First-principles data

At the PBEsol ΔSCF on r²SCAN+rVV10 geometries level, an Al atom (bonded to 3 I, and to 3 O of the surface) of intact adsorbed AlI3 on hydroxylated α-Al2O3(0001), with 15.3 bridging OH per nm² (coverage 0.73 per nm²) (remark: not checked against measurements) shows an Al 2p3/2 binding energy shift relative to Al bonded to 3 I in gas-phase AlI3 of -2.93 eV.
According to PBEsol ΔSCF on r²SCAN+rVV10 geometries, a Si atom (in H3O2Si; bonded to 2 H and O, and to O of the surface) of the adsorbed product of the step O-SiH3* + H2O2 → O-SiH2(OOH)* + H2 (earlier: SiH3(NiPr2) binds at O-H and loses NiPr2 as HNiPr2) on α-cristobalite SiO2(101) with 4.9 single silanols per nm² (coverage 0.61 per nm²) (remark: its lab check passed, but had no case like this; the product may have lower forms) has a Si 2p3/2 core ionization energy (relative to the vacuum level of the surface with no adsorbate, calibrated using one experimental peak) of 107.66 eV and a Si 2p3/2 CLS relative to the substrate component of -0.75 eV.
At the DD-r²SCAN level, Na replacing Ga in GaAs (gallium arsenide) (μ_tot(q = 0) = 0 μB, μ_tot(q = -1) = 1 μB) (remark: the spin is unsure; may be a broken-symmetry spin state; from an extrapolated curve; such barriers missed their lab check, and real ones can be far lower) shows a classical h⁺ capture barrier (CCD curve crossing, q_initial = -1) of 0.03 eV and a Marcus barrier for hole capture in charge state -1 of 0.01 eV.
At the r²SCAN+rVV10 level, a C atom (in C5H13InNO; bonded to 2 H and 2 C) of the adsorbed product of the step O-InMe(dmp)* + H2O → O-In(OH)(dmp)* + CH4 (earlier: InMe2(dmp) binds at O-H and loses Me as CH4; dmp = 3-dimethylaminopropyl) on hydroxyl-terminated wurtzite ZnO(0001) with bridging OH at a surface density of 5.6 nm⁻² (adsorption density 0.92 nm⁻²) (remark: the slab has an unscreened polarization field; the product may have lower forms) shows a minimum C–H bond length of 1.09 Å, a maximum C–H bond length of 1.10 Å, a length of the shortest carbon–carbon bond of 1.52 Å, a C-C bond length (max) of 1.53 Å and a z − z(top heavy atom of the adsorbate-free surface) of 4.4 Å.
According to r²SCAN+rVV10//rev-vdW-DF2, bond scission in adsorbed SiCl3CH3 yielding SiCl2CH3* + Cl* on the Si/Ti-terminated (131) plane of the C54 polymorph of TiSi2 (Miller indices for a < b < c) (remark: the same calculation in rev-vdW-DF2 missed its lab check) has an E_TS − E_IS, with the adsorbed reactant as initial state of 0.36 eV and an E_TS relative to the gas-phase reactant of -0.64 eV.
At the rev-vdW-DF2 level, Hf(CH3NCH2)(N(CH3)2)2Cp adsorbed on Hf/N-terminated HfN(100) (remark: some starts fell apart, so it may be short-lived) shows a q_ads (Bader) of -1.10 e, a ΔΦ upon adsorption (1 adsorbate per 1.54 nm²) of 0.10 eV and a highest-frequency harmonic mode of the adsorbate of 3124 cm-1.
According to DD-RSH-CAM, Ca replacing C in Si2CN4 (silicon carbodiimide nitride) (space group Aea2) (remark: this charge state isn't settled) has a d_min(Ca–N), q = +2 of 2.49 Å, a calcium displacement from the lattice site in the +2 charge state of 2.14 Å, a d_min(Ca–N), q = -1 of 2.22 Å, a calcium displacement from the lattice site in the -1 charge state of 1.89 Å, a d_min(Ca–N), q = -2 of 2.06 Å and a calcium displacement from the lattice site in the -2 charge state of 1.76 Å.
At the ωB97M-V//ωB97X-D3(BJ) level, gaseous InCl2(hfac) (name: dichloro(hexafluoroacetylacetonato)indium) shows a C 2p character of the orbital vacated on vertical ionization of 56 %, an O 2p character of the orbital vacated on vertical ionization of 37 % and a r.m.s. radius of the orbital that loses an electron on vertical ionisation of 1.8 Å.
At the HSE06 on r²SCAN+rVV10 geometries level, Si-doped antipolar o-Hf0.5Zr0.5O2 (Pbca) with Si on 6.25% of cation sites and 1.56% of O sites vacant without charge compensation (fully relaxed, single Hf15Zr15Si2O63 SQS) (remark: not checked against measurements) shows a calculated band gap (counting any defect levels) of 2.35 eV.
At the r²SCAN+rVV10 level, polar orthorhombic (Pca21) ZrO2 with Ce on 12.5% of the cation sites ((001) layer under equibiaxial strain of -2%, one Zr28Ce4O64 special quasi-random cell, domain-wall-free switching with interchange of spacer and polar sublayers) shows a volume per cation site (TS) of 33.94 Å3 and a calculated band gap (at the transition state) of 2.52 eV.
At the r²SCAN with HSE06 band edges level, Zn at an interstitial site in indium aluminum arsenide (InAl3As4) (space group P-43m) (ordered phase of the alloy) (remark: a lower state may be missing) shows a zero-phonon energy for hole capture at a centre of charge 0 of 1.19 eV, an E_rel (h⁺ capture at q = 0) of 0.20 eV and an emission linewidth at 300 K for hole capture by the 0 charge state of 0.25 eV.
At the DFT (r2SCAN) level, Sb at the Σ5 (210)/[001] symmetric tilt GB in body-centred cubic Mo (replacing Mo at the most compressed boundary site, coverage of one solute atom per 0.89 nm²) (remark: this method missed its lab check) shows a segregation energy ΔE_seg from a bulk Mo substitutional site (negative if bound) of -0.17 eV.
According to transition-state theory with Eckart tunneling on PBE0-D3(BJ)//ωB97X-D3(BJ), the reaction WO2Cl2 + CH3C(O)OH → WO2(CH3C(O)O)Cl + HCl in the gas phase (remark: the same calculation in ωB97M-V missed its lab check on rates; a lower saddle may exist) has a common logarithm of the high-pressure limiting rate coefficient in cm³ molecule⁻¹ s⁻¹ at 100 °C of -18.7, a common logarithm of the high-pressure limiting rate coefficient in cm³ molecule⁻¹ s⁻¹ at 200 °C of -17.9, a common logarithm of the high-pressure limiting rate coefficient in cm³ molecule⁻¹ s⁻¹ at 300 °C of -17.3 and a common logarithm of the high-pressure limiting rate coefficient in cm³ molecule⁻¹ s⁻¹ at 400 °C of -16.9.
At the harmonic transition-state theory on RPBE//rev-vdW-DF2 level, the decomposition of surface-bound Ir(CH2CHCH2)(CO)3 to surface-bound Ir(CH2CCH2)(CO)3 and H on Ir(211) with 2.2 coadsorbed CH2CHCH2 per nm² (1.82 nm² surface supercell) (remark: may be too fast, as any rise to the separated fragments isn't counted) shows a log10 of the probability of reaction per impinging gas molecule at 300 °C, provided the layer does not block it of -8.0.
According to optB88-vdW//rev-vdW-DF2, HI* + O* → OH* + I* on the aluminum-terminated (10-11) surface of Ni2Al3 (remark: not checked against measurements) has a ΔE_r (each adsorbed species calculated separately) of -1.42 eV.
According to DFT (r2SCAN), a Ga vacancy with added H near the interface of Al2O3 on GaN(0001) (3.4 Å into the GaN from interface 1, the Ga face, (0001), of GaN against Al2O3) (remark: one site in one model; a metastable level in HSE06; the defect moves or rebonds away from this site; includes a wider rearrangement of the stack; the same calculation in HSE06 missed its lab check) has an E(+3/+2) − E_V, with E_V of GaN of 1.13 eV and an E(+2/+1) − E_V, with E_V of GaN of 1.61 eV.
According to ωB97M-V/C-PCM//B3LYP-D4 with no outer waters, the aqueous equilibrium [Fe(C6H5N3)(H2O)5]³⁺ + C6H5N3 ⇌ [Fe(C6H5N3)2(H2O)4]³⁺ + H2O (ligand, in any protonation state: benzotriazole) (remark: the same calculation in ωB97M-V/SMD missed its lab check) has a base-10 logarithm of the binding constant K at 25 °C of 4.5.
According to DFT (LDA), a bilayer of PtSSe (S-Pt-Se from the bottom) on ZrS2 in AbC BaC stacking (sites labeled bottom to top, uppercase for anions and lowercase for cations, strained to the same lattice parameter) (remark: not checked against measurements) has a total energy relative to the AbC AcB stacking of 12.93 meV per unit cell, an interlayer distance between facing atomic planes of 2.761 Å, an electrostatic potential of the top vacuum region relative to the bottom one of 442.1 mV, an interlayer shear frequency ω_S in the rigid-layer model of 16.8 cm-1 and a rigid-layer breathing mode frequency of 33.4 cm-1.
At the r²SCAN ΔSCF on r²SCAN+rVV10 geometries level, an O atom (bonded to H and C; donating an H bond to O) of intact adsorbed EtCOOH on bare TiO2 anatase (101) surface (adsorption density 0.86 nm⁻²) shows an O 1s core ionization energy (relative to the vacuum level of the surface with no adsorbate, calibrated using one experimental peak) of 538.95 eV, an O 1s CLS relative to the substrate component of 3.37 eV, an O 1s initial-state shift vs. the substrate line of 1.38 eV and a relaxation contribution to the O 1s chemical shift with respect to the substrate peak of 1.99 eV.
According to hybrid DFT (HSE06), the Ti–N complex (Ti_Hf–N_i) in monoclinic hafnium oxide (space group P21/c) (total magnetization (μB): 0 for q = +3, 1 for q = +2, metastable minimum for q = +3) has a ΔQ (+3/+2) of 2.55 amu^½ Å and a maximum atomic displacement between charge states +3 and +2 of 0.14 Å.
At the rev-vdW-DF2 level, the band of the rock of CH3 bonded to N (the highest in wavenumber of 4 such; 3 modes per cell) at the reacting site after the step C-H* + Hf(NMe2)4 → C-Hf(NMe2)3* + HNMe2 on diamond(111), with one H on each top C atom (0.9 nm² cell) (remark: not checked against measurements; the product may have lower forms) shows an infrared intensity per cell for polarization perpendicular to the surface of 9.3 km/mol.
At the r²SCAN + one-dimensional multiphonon theory with HSE06 coupling level, C on Si's site next to Hf on Si's site in beta-Si3N4 (space group P63/m) (net spin 1 μB at charge -1 and 0 μB at charge -2) (remark: it has rearranged away from the named sites; one vibration describes it poorly; from an extrapolated curve; other routes probably dominate; near or past the s-wave limit, so it only shows fast capture; such values missed their lab check badly, and real capture can be far faster) shows a σ_p (direct multiphonon, 300 K, q = -2) of 2.4e-13 cm².
At the RPBE//rev-vdW-DF2 level, H2* on Al/Ir-terminated IrAl(110) precovered with 3.9 Al*/nm² (1.02 nm² surface supercell) (remark: the same calculation in rev-vdW-DF2 missed its lab check on clean surfaces; it may split as it lands) shows a change in adsorption energy relative to the clean surface (positive = weaker binding) of 0.01 eV.
According to HSE06 + one-dimensional multiphonon theory, N at an interstitial site in m-zirconia (total magnetization (μB): 0 for q = +1, 1 for q = 0, metastable minimum for q = +1) (remark: a lower electronic state was found; one charge is never the lowest (negative U); the carrier changes its orbital on the way; one vibration describes it poorly; from an extrapolated curve; other routes probably dominate; such values missed their lab check badly, and real capture can be far faster) has an electron capture cross section by direct multiphonon emission at 300 K for the defect in charge state +1 of 8.1e-22 cm², an electron capture cross section by direct multiphonon emission at 450 K for the defect in charge state +1 of 2.2e-20 cm², a direct multiphonon electron capture coefficient at 300 K for the defect in charge state +1 of 5.4e-15 cm³/s and an apparent activation energy for thermally activated electron capture, from σ_n(T) near 300 K, capture at charge +1 of 0.24 eV.
At the r²SCAN (VASP) level, Au-site S at the (111) ISF in Au (gold) (space group Fm-3m) (relative to the bulk site) (remark: not checked against measurements; a lower structure may be missing) shows a site energy ΔE in a hexagonal (ABA) stacking environment, 1.2 Å from the central plane of the planar defect of -0.128 eV, a site energy at 3.6 Å from the fault center (cubic stacking) of -0.039 eV, a site energy at 6.0 Å from the fault center (cubic stacking) of -0.033 eV and a site energy at 10.7 Å from the fault center (cubic stacking) of -0.001 eV.
At the DFT (r2SCAN) level, polar orthorhombic (Pca21) HfO2 with Y on 12.5% of the cation sites and compensating vacancies on 3.12% of the O sites ((001) film at -2% biaxial strain, one quasi-random Hf28Y4O62 cell) (remark: not checked against measurements) shows a lattice constant a of 5.156 Å, a b lattice parameter of 4.967 Å and a unit-cell edge c of 5.190 Å.
At the DFT (r2SCAN) level, a Zn atom (bonded to 4 O; 3.52 Å from the defect) at an O vacancy with one H 2.3 Å away (charge -1; as H on metal; the missing O was bonded to 2 Ga and 1 Zn; the metals nearest to the vacant site are Ga at 1.6 Å, Ga at 1.8 Å, Zn at 2.5 Å, Zn at 2.9 Å and Zn at 3.3 Å) in amorphous Ga-Zn oxide (Ga:Zn = 1:5) (remark: such values missed their lab check; a learned potential made the glass; metals trap two of the electrons, and in HSE06 such forms are almost never as stable as charge +1) shows a ⁶⁷Zn quadrupolar coupling constant C_Q of 11.4 MHz and an EFG tensor asymmetry of 0.50.
According to DFT (r2SCAN), an O atom (bonded to 3 In and 1 Zn; 3.65 Å from the defect) at an O vacancy with one H 4.1 Å away (charge -1; as H on metal; the missing O was bonded to 3 In and 1 Ga; the metals nearest to the vacant site are In at 1.6 Å, In at 1.7 Å, In at 2.5 Å, In at 3.3 Å and In at 3.4 Å) in amorphous indium gallium zinc oxide with an atomic ratio of In:Ga:Zn = 4:1:1 (remark: not checked against measurements; a learned potential made the glass; it may ionize in a larger cell; metals trap two of the electrons, and in HSE06 such forms are almost never as stable as charge +1; without the cell's charged background, about 0.2 eV higher per unit of positive charge; with the core hole its sign may differ) has an initial-state ΔBE(O 1s) vs. the O mean in the defect-free film of -0.03 eV and an initial-state contribution to the O 1s binding energy shift, referenced to the same atom with no defect present of -0.07 eV.
At the DFT (r2SCAN) level, a Ga atom (bonded to 5 O; 2.95 Å from the defect) at interstitial H (charge -1; as a hydroxyl; nearest metals Ga at 2.5 Å, In at 2.7 Å, Ga at 2.7 Å, Ga at 2.9 Å and Ga at 2.9 Å) in amorphous In-Ga oxide (In:Ga = 1:5) (remark: such values missed their lab check; a learned potential made the glass; metals trap two of the electrons, and in HSE06 such forms are almost never as stable as charge +1) shows a quadrupole interaction constant C_Q of the ⁷¹Ga nucleus of -9.8 MHz and an EFG tensor asymmetry of 0.81.
According to DFT (r2SCAN), an O atom (bonded to 2 In and 1 Zn; 2.64 Å from the defect) at an O vacancy (charge +2; the missing O was bonded to 1 In and 3 Zn; nearest metals Zn at 2.2 Å, Zn at 2.2 Å, In at 2.6 Å, Zn at 2.6 Å and Zn at 3.5 Å) in amorphous In-Zn-O with In:Zn = 1:3 (remark: such values missed their lab check; a learned potential made the glass) has a ¹⁷O quadrupole coupling constant (C_Q) of -4.22 MHz and an EFG tensor asymmetry of 0.66.
At the DD-PBE0 on HSE06 geometries level, Pt at an interstitial site in 4H-silicon carbide (4H polytype, charge -1, spin 1/2, about C1 symmetry, nucleus: C with 4 Si at 1.85 to 1.89 Å, 1.85 Å from the atom with the most spin) shows an isotropic ¹³C hyperfine coupling constant of 25.1 MHz, a b(¹³C) (where A∥ = a + 2b) of 4.03 MHz and a spin-up minus spin-down electron count in the atom's Voronoi cell of 0.046 electrons.
At the hybrid DFT (HSE06) level, the Y–H complex (Y_Hf–H_i) in hafnon (hafnium silicate) (charge +1, spin 1/2, about C1 symmetry, nucleus: H with 1 O at 0.99 Å and 1 Y at 2.62 Å, part of the defect, 2.61 Å from the atom with the most spin) shows an isotropic hyperfine constant a of the ¹H nucleus of 0.06 MHz, a T(¹H) (A∥ = A_iso + 2T) of 2.81 MHz and a spin-up minus spin-down electron count in the atom's Voronoi cell of 0.001 electrons.